DFT results

* Sr2TiSnO6 (P4/mcc): rSCAN (remark: doubtful: it includes the strain energy of another functional's geometry) E_form -3.00 eV/atom
* CrTaC2 (P4/mmm): PET-OMat-S (machine-learned potential) c44 122.5 GPa
* WS2, two-dimensional (2D) nanosheet, biaxial in-plane strain ε = +4.8%: HSE06 hybrid DFT calculated energy gap 1.36 eV
* Mn2Ta2O7 (Fd-3m), -0.8% biaxial strain in the (001) plane: DFT (PBE) (remark: not the ground state) hole effective mass (harmonic mean over directions) 1.879 mₑ, highest spin moment of any atom 4.547 Bohr magnetons, energy relative to the unstrained structure 1.613 meV per atom, average in-plane stress (tensile positive) -2.392 GPa
* CoNiBr4, two-dimensional (2D) nanosheet, biaxial in-plane strain ε = +1.5%: DFT-LDA magnetic moment 0.80 μ_B/atom
* Al2SbAs (Pmn21): MACE-MPA-0 (machine-learned potential) Voigt–Reuss–Hill shear modulus 28.24 GPa, Young's modulus (Voigt–Reuss–Hill average) 73.54 GPa, isotropic Poisson ratio (VRH) 0.302, empirical-model Hv 4.264 GPa, longitudinal sound velocity vl (polycrystalline) 5.019 km s⁻¹, speed of sound (shear waves, polycrystal) 2.672 km s⁻¹
* Sc3InN4 (Pm-3m): DFT-LDA (remark: without LO-TO splitting) highest Γ-point phonon frequency 545 cm^-1
* ZrCr4N5 (R-3m): MACE-MPA-0 (machine-learned potential) frequency of the lowest Γ-point optical mode (negative values denote imaginary frequencies) 74.70 cm^-1